Calculated properties

Task: estimate the r²SCAN+U result for DyVO3 (P21/c) (remark: 4f levels left out).
Answer: theoretical E_gap 1.34 eV